Simulation summary

We ran r²SCAN on LuRu4B4 (space group I41/acd) and found that its K0 is 262 GPa. When Ag4YCa3 (space group No. 123) is calculated with r²SCAN, the imaginary part of the dielectric constant due to interband transitions at 0.5 eV is 44, the imaginary part of the dielectric constant due to interband transitions at 0.75 eV is 20, the imaginary part of the dielectric constant due to interband transitions at 1 eV is 9.8, the imaginary part of the dielectric constant due to interband transitions at 1.25 eV is 6.0, the imaginary part of the dielectric constant due to interband transitions at 1.5 eV is 5.3 and the imaginary part of the dielectric constant due to interband transitions at 2 eV is 7.6. When Bi2Rh3S2 (space group No. 166) is calculated with r²SCAN, the N_4d(EF) of Rh in states/(eV·Rh atom) is 0.71, the N_6s(EF) of Bi in states/(eV·Bi atom) is 0.071, the N_6p(EF) of Bi in states/(eV·Bi atom) is 0.20 and the N_3p(EF) of S in states/(eV·S atom) is 0.20. When C17H12FNO3 (space group No. 4) is calculated with r²SCAN+rVV10, the energy above the ground-state hull is 254 meV/atom, the cohesive energy Ec is 5.32 eV per atom and the mass per unit volume is 1.55 g/cm^3. We ran r²SCAN+rVV10 on Hg2NbCl5 (space group I4mm) and found that its bulk resistivity times mean free path along the axis where the product is largest is 94.8 ×10⁻¹⁶ Ω m². When LiMn2P2O8 (space group No. 4) is calculated with r²SCAN+U, the splitting between the top valence band and the next same-spin band is 0.00 eV. We ran r²SCAN on NiCoB2 (space group No. 38) and found that its Vzz(Co) is -1.59 ×10²¹ V/m², its (Vxx − Vyy)/Vzz at the Co site is 0.89, its Co NQCC (absolute value) is 16.2 MHz, its highest zero-field quadrupole resonance frequency of the Co nuclei is 3.17 MHz, its Vzz(Ni) is 2.62 ×10²¹ V/m² and its (Vxx − Vyy)/Vzz at the Ni site is 0.16. When YbLi2GeO2S2 (space group No. 5) is calculated with r²SCAN, the electron occupation of the 4p subshell per germanium atom is 1.2, the occupied Ge 4p band center relative to the valence band maximum is -7.12 eV, the electron occupation of the 2p subshell per oxygen atom is 5.1, the occupied O 2p band center relative to the valence band maximum is -6.10 eV, the electron occupation of the 3p subshell per sulfur atom is 4.8 and the occupied S 3p band center relative to the valence band maximum is -4.88 eV.